DFT results

formula, symmetry, method, elastic shear modulus [GPa], Young's modulus [GPa]
Li5Cu3Ti4O12, C2/m, r2SCAN+U, 55, 143
InGaAl2Sb4, P-42m, r2SCAN+rVV10, 30, 75
AgBi8Cu7O8S8, P-4m2, r2SCAN+rVV10, 39, 103
Na3BaTa4O12, Im-3, r2SCAN, 115, 271
Rb2InGaTe4, I-42m, r2SCAN+rVV10, 13, 33
stoppaniite (Be3Fe2Si6O18), -, r2SCAN+U, 72, 189
CeHf7O16, P1, r2SCAN, 105, 270
Si7Se12S2, I-4, r2SCAN, 3, 7
LiYB4, Cmmm, r2SCAN, 111, 267
In2Te3Se2, C2/m, r2SCAN+rVV10, 18, 42
Al4SiO8, C2/m, r2SCAN, 119, 300
Ba4As2Se, I-42d, r2SCAN+rVV10, 21, 53